Computed values

* La2Si3O9 (P6_3/m): DFT (r2SCAN) La RMS displacement per axis at 0 K 0.036 Å, Si RMS displacement per axis at 0 K 0.042 Å, O RMS displacement per axis at 0 K 0.060 Å
* LaTiGe3 (P6_3/mmc), electrons as charge carriers: r²SCAN + SOC (remark: The undoped crystal's own electrons and holes change the coefficient by 10 μV/K or more up to 10²¹ per cm³ at 300 K, up to 10²¹ at 600 K and up to 10²¹ at 900 K, and the second set's often at heavier doping and lower temperature too. Those values hang on the overlap, and on giving electrons and holes the same relaxation time. HSE06 gives these bands no gap) 600 K Seebeck coefficient when doped to 1e+18 carriers per cubic centimeter -11 μV/K, 600 K Seebeck coefficient when doped to 1e+19 carriers per cubic centimeter -11 μV/K, 600 K Seebeck coefficient when doped to 1e+20 carriers per cubic centimeter -11 μV/K, 600 K Seebeck coefficient when doped to 1e+21 carriers per cubic centimeter -16 μV/K
* GaAl3O6 (R-3), at 600 K: DFT (r2SCAN) phonon thermal conductivity (κph) 8.2 W/(m·K), isotopically pure lattice thermal conductivity 8.2 W/(m·K), lattice contribution to the thermal conductivity with 100 nm grains 6.2 W/(m·K), lattice thermal diffusivity αL 2.0 mm²/s, CV per unit volume 4.20 MJ/(m³ K), heat-capacity-weighted anharmonic linewidth (% of frequency) 2.3
* ordered AlSb0.5As0.5 (P-4m2), inner-shell 2p electrons of Al atoms, reference: aluminium, in space group 225: DFT (r2SCAN) electron binding energy with the valence band edge Ev taken as zero 72.90 eV, core-level binding energy shift 0.20 eV, core-level shift in the initial-state approximation -0.29 eV, core-hole screening contribution to the binding energy shift 0.49 eV
* NbPd2 (Immm): DFT (r2SCAN) dω/dP of the highest-frequency phonon 2.0 cm-1/GPa, Grüneisen parameter γi of the highest-wavenumber mode 2.11, minimum of −∂ln ωi/∂ln V over modes with ωi ≥ 50 cm-1 1.9, elastic bulk modulus 209 GPa
* SmN (Fm-3m), electrons as charge carriers: r²SCAN + SOC (remark: The undoped crystal's own electrons and holes change the coefficient by 10 μV/K or more up to 10¹⁸ per cm³ at 300 K, up to 10¹⁹ at 600 K and up to 10²⁰ at 900 K, and the second set's often at heavier doping and lower temperature too. Those values hang on the gap, and on giving electrons and holes the same relaxation time. r2SCAN usually makes a gap too narrow. In the DFT code and without spin-orbit coupling, HSE06 gives these bands a gap of 0.65 eV) 300 K Seebeck coefficient when doped to 1e+18 carriers per cubic centimeter -298 μV/K, 300 K Seebeck coefficient when doped to 1e+19 carriers per cubic centimeter -187 μV/K, 300 K Seebeck coefficient when doped to 1e+20 carriers per cubic centimeter -63 μV/K
* CaHfO3 (R-3): DFT (r2SCAN) cv at 298 K 0.368 J g⁻¹ K⁻¹
* LaZn2 (Imma): DFT (r2SCAN) energy below which phonons contribute half of the electrical resistivity at 77 K 8.5 meV
* Sr4Nb2O9 (P6_3/m), electrons as charge carriers: r²SCAN + SOC 900 K Seebeck coefficient when doped to 1e+18 carriers per cubic centimeter -765 μV/K, 900 K Seebeck coefficient when doped to 1e+19 carriers per cubic centimeter -566 μV/K, 900 K Seebeck coefficient when doped to 1e+20 carriers per cubic centimeter -368 μV/K, 900 K Seebeck coefficient when doped to 1e+21 carriers per cubic centimeter -171 μV/K
* SrAs (P-62m), 600 K: r²SCAN+rVV10 phonon frequency at which cumulative κ_lat reaches 50% of the total 57 cm-1, phonon frequency at which cumulative κ_lat reaches 90% of the total 115 cm-1
* Zn2MnAl3S8 (R-3m), at 600 K: DFT (r2SCAN) 3rd-order/2nd-order force ratio in percent for thermal displacements with classical statistics 24, % of heat-carrying phonon scattering from 4ph processes 8, percent of lattice heat conduction due to interband phonon tunneling 12
* Cu2HgSiSe4 (Pmn21), at 300 K: DFT (r2SCAN) phonon thermal conductivity (κph) 1.1 W/(m·K), isotopically pure lattice thermal conductivity 1.1 W/(m·K), lattice contribution to the thermal conductivity with 100 nm grains 0.69 W/(m·K), lattice thermal diffusivity αL 0.65 mm²/s, CV per unit volume 1.72 MJ/(m³ K), heat-capacity-weighted anharmonic linewidth (% of frequency) 4.2